First-principles data

crystal  space group  case  functional  remark  ⁹¹Zr isotropic hyperfine coupling constant [MHz]
monoclinic zirconium oxide  P2$_1$/c, monoclinic  defect pair of substitutional Mg on the Zr site and substitutional N on the O site (MgZr–NO), charge +2, spin 1/2, on the O site with 3 Zr at a mean 2.09 Å, about C1 symmetry, nucleus: Zr with 6 O at 2.00 to 2.30 Å and 1 N at 2.63 Å, 2.63 Å from the atom with the most spin  PBEsol on HSE06 geometries  the isotropic part is numerically unsure by about 3 MHz; the isotropic part lacks core polarization  10.2
ordered Hf$_{0.5}$Zr$_{0.5}$O$_2$  Pc, monoclinic  defect pair of substitutional Sc on the Hf site and the H interstitial ($\mathrm{Sc_{Hf}}$–$\mathrm{H_{i}}$), polar orthorhombic phase, Hf and Zr in alternate (001) planes, charge -1, spin 1/2, about C1 symmetry, nucleus: Zr with 7 O at 2.05 to 2.25 Å, 3.54 Å from the atom with the most spin  DD-PBE0 on HSE06 geometries  hardly checked against measurements for such a metal; this charge is never the stable one; much of the isotropic part may be the PAW potential's error; the isotropic part is numerically unsure by about 3 MHz; the orbital term is left out, and may be large; the isotropic part lacks core polarization  -13.3
ZrSiO$_4$ (zirconium orthosilicate)  I4$_1$/amd, tetragonal  substitutional F on the O site (FO), charge 0, spin 1/2, about Cs symmetry, nucleus: Zr with 7 O at 2.06 to 2.28 Å and 1 F at 2.28 Å, 3.91 Å from the atom with the most spin  HSE06  hardly checked against measurements for such a metal; this charge is never the stable one; much of the isotropic part may be the PAW potential's error; the isotropic part is numerically unsure by about 3 MHz; the orbital term is left out, and may be large; the isotropic part lacks core polarization  7.99
α-aluminium oxide  R$\bar{3}$c, rhombohedral  defect pair of substitutional C on the Al site and substitutional Zr on the Al site (CAl–ZrAl), charge +1, spin 1/2, about C3 symmetry, nucleus: Zr with 6 O at 2.00 to 2.10 Å, part of the defect, 3.07 Å from the atom with the most spin  HSE06  this charge is never the stable one; the isotropic part is numerically unsure by about 3 MHz; the isotropic part lacks core polarization  4.24